First-principles data

Hf2Ni2Ga (P4/mbm)
functional: r2SCAN
DOS within ~0.2 eV of E<sub>F</sub>: 0.595 states/eV per atom

W<sub>2</sub>Rh<sub>3</sub>Co<sub>3</sub> (P-6m2), neutral tungsten vacancy (site 1 of 2), supercell of 24 atoms
functional: r2SCAN
DOS within ~0.4 eV of E<sub>F</sub>: 0.809 states/eV per atom
spin polarization near E<sub>F</sub>: -29.09 %
total spin moment m<sub>s</sub> of the cell: 11.37 μB
largest on-site spin moment: 1.506 μB